Computed values

Crystal  Case  Theory  Remark  Result
gas-phase abstraction from InCl<sub>3</sub> by SiCl<sub>3</sub> to form InCl<sub>2</sub> and SiCl<sub>4</sub>  -  PBE0-D3(BJ) on a saddle from the learned potential OrbMol-v2  not checked against measurements; DFT didn't confirm this saddle  TS electronic energy relative to isolated reactants (doublet surface) -27.6 kJ mol⁻¹
gas-phase oxidative addition Rh(EtCp) + H2 → RhH2(EtCp)  -  r2SCAN-D4 on a saddle from the learned potential OrbMol-v2  not checked against measurements; DFT didn't confirm this saddle  transition-state electronic energy relative to the separated reactants (triplet path, step 1 of 2) -0.8 kJ/mol
protonolysis reaction PtCl2(CO)2(g) + CH3OH(g) → Pt(CH3O)Cl(CO)2(g) + HCl(g)  -  PW6B95-D3(BJ) on a saddle from the learned potential OrbMol-v2  not checked against measurements; DFT didn't confirm this saddle  electronic energy of the transition structure in step 2 of the 2-step singlet mechanism referenced to the isolated reactants 78.9 kJ mol⁻¹
gas-phase oxidative addition Ru(cymene) + SiH4 → RuH(cymene)(SiH3)  cymene: p-cymene  PW6B95-D3(BJ) on a saddle from the learned potential OrbMol-v2  not checked against measurements; DFT didn't confirm this saddle  singlet TS electronic energy with respect to the isolated reactants 33.9 kJ mol⁻¹
abstraction reaction NbI<sub>5</sub> + H → NbI<sub>4</sub> + HI in the gas phase  -  r2SCAN-D4 on a saddle from the learned potential OrbMol-v2  not checked against measurements; DFT didn't confirm this saddle  TS electronic energy relative to isolated reactants (doublet surface) -13.8 kJ mol⁻¹
gas-phase addition reaction of CrO<sub>2</sub>Cl<sub>2</sub> with HCl giving CrO(OH)Cl<sub>3</sub>  -  PBE0-D3(BJ) on a saddle from the learned potential OrbMol-v2  not checked against measurements; DFT didn't confirm this saddle  singlet TS electronic energy with respect to the isolated reactants 109.0 kJ mol⁻¹
the gas-phase oxidative addition Ru(C6H6) + CH3CH2I → Ru(C2H5)(C6H6)I  -  PW6B95-D3(BJ) on a saddle from the learned potential OrbMol-v2  not checked against measurements; DFT didn't confirm this saddle; backside and radical paths weren't searched  singlet TS electronic energy with respect to the isolated reactants -40.8 kJ mol⁻¹; transition-state electronic energy relative to the separated reactants (triplet path) -49.0 kJ/mol
insertion reaction ZrCl<sub>4</sub> + SiF<sub>2</sub> → Zr(SiClF<sub>2</sub>)Cl<sub>3</sub> in the gas phase  -  ωB97M-V on a saddle from the learned potential OrbMol-v2  not checked against measurements; DFT didn't confirm this saddle  electronic energy of the transition structure in step 2 of the 2-step singlet mechanism referenced to the isolated reactants -24.8 kJ mol⁻¹
gas-phase oxidative-addition pathway from IrCl(CO)<sub>2</sub> + Si<sub>2</sub>H<sub>6</sub> to Ir(SiH<sub>3</sub>)<sub>2</sub>Cl(CO)<sub>2</sub>  -  r2SCAN-D4 on a saddle from the learned potential OrbMol-v2  not checked against measurements; DFT didn't confirm this saddle  singlet TS electronic energy with respect to the isolated reactants -75.3 kJ mol⁻¹
gas-phase reaction MoO2Br2 + SiH(OSiH3)3 → Mo(OSi(OSiH3)3)(OH)Br2  second reactant: a molecular model of a hydride; surface modeled: silica  PW6B95-D3(BJ) on a saddle from the learned potential OrbMol-v2  not checked against measurements; DFT didn't confirm this saddle  transition-state electronic energy relative to the separated reactants (triplet path) 201.3 kJ/mol
ligand redistribution TiCl<sub>4</sub>(g) + Zn(C<sub>2</sub>H<sub>5</sub>)<sub>2</sub>(g) → Ti(C<sub>2</sub>H<sub>5</sub>)Cl<sub>3</sub>(g) + Zn(C<sub>2</sub>H<sub>5</sub>)Cl(g)  -  PW6B95-D3(BJ) on a saddle from the learned potential OrbMol-v2  not checked against measurements; DFT didn't confirm this saddle  singlet TS electronic energy with respect to the isolated reactants -12.6 kJ mol⁻¹
gas-phase oxidative-addition pathway from Ru(CO)<sub>4</sub> + H<sub>2</sub> to RuH<sub>2</sub>(CO)<sub>4</sub>  -  ωB97M-V on a saddle from the learned potential OrbMol-v2  not checked against measurements; DFT didn't confirm this saddle  electronic energy of the transition structure in step 1 of the 2-step singlet mechanism referenced to the isolated reactants -9.7 kJ mol⁻¹; electronic energy of the transition structure in step 2 of the 2-step singlet mechanism referenced to the isolated reactants -69.7 kJ mol⁻¹